Calculated properties

Crystal & Space group & System & Theory & Remark & Result \\
\hline
Bi2O3 (bismuth oxide) & Pbcn, no. 60 & (010) surface plane, 5.2 Å film & HSE06 & - & VBM depth below vacuum 5.7 eV \\
HfFePd6 & P63/mmc, no. 194 & cobalt atom occupying a palladium lattice site (CoPd) (site 2 of 2), 1 in 24 & r²SCAN & - & a 5.568 Å; c 8.997 Å; average distance from the dopant site to its 12 nearest neighbors 2.744 Å; change in average atomic volume -0.584 % \\
AlIn2N2P & Imm2 & - & r²SCAN & - & Hill-averaged shear modulus GH 56.29 GPa; Young's modulus (Voigt–Reuss–Hill average) 146.2 GPa; Poisson's ratio (Hill) 0.299; speed of sound (longitudinal, polycrystalline) 6.114 km/s; transverse wave speed cT in a polycrystalline solid 3.275 km/s; Debye temperature from elastic constants 426.5 K \\
CaNb2O6 (calcium metaniobate) & C2/m, no. 12 & neutral oxygen monovacancy (VO) (site 1 of 3), 36-atom cell, from the pure elements & r²SCAN & - & E_form 6.4 eV \\
MgCdSSe & Cm, no. 8 & - & r²SCAN & - & conduction-band effective mass 0.20 m0 \\
Sr2ScBiO6 & R-3, no. 148 & (11-20) surface plane, 8.7 Å film & vdW-DF & - & E_vac − E_CBM 4.4 eV \\
MoNi9Al2 & P4/mmm, no. 123 & iron atom occupying a nickel lattice site (FeNi) (site 3 of 4), 1 in 36 & r²SCAN & - & density of states within about 0.4 eV of the Fermi energy 0.640 states/eV per atom; degree of spin polarisation around EF -9.94 %; total spin magnetic moment of the cell 3.384 μ_B; largest single-site spin moment (m_max) 2.917 μ_B \\
RbKN4 & C2/m, no. 12 & (010) surface plane, 8.9 Å film & r²SCAN & - & E_vac − EF 1.1 eV \\
HfZr2N & Cmc21, no. 36 & neutral nitrogen monovacancy (VN), 32-atom cell, from the pure elements & r²SCAN & - & E_form 4.2 eV \\
ZnCd3Ta2N6 & C2/m, no. 12 & - & PBEsol & - & ΔEf -0.2 eV per atom \\
Na2HgSe2 & I4/mmm & (110) surface, 9.0 Å film & LDA & doubtful: it includes the strain energy of another functional's geometry & surface energy 0.2 J/m2 \\
Cu2HgSnTe4 & I-42m, no. 121 & silicon atom occupying a copper lattice site (SiCu), 1 in 8 & r²SCAN & - & calculated occupied-unoccupied gap 0.000 eV \\
GeSiO4 & P21/c & neutral Ge vacancy, 36-atom cell & r²SCAN & - & mean outward displacement of first-shell atoms from the defect site 0.086 Å; largest host-atom relaxation distance 0.240 Å \\
HgZn2S3 & - & (11-20) film, about 8 Å thick (on the ordered crystal's own axes) & HSEsol & - & calculated smallest valence-to-conduction band gap at the same k-point 2.648 eV \\
LaAgSeTe & R-3m, no. 166 & (11-20) surface plane, 4.7 Å film & PBEsol & - & calculated bandgap energy 1.6 eV \\
Ba3Al5 & P63/mmc, no. 194 & indium atom occupying an aluminum lattice site (InAl) (3-fold site), 1 in 20 & MS-B86bl & - & density of states within about 0.4 eV of the Fermi energy 0.436 states/eV per atom \\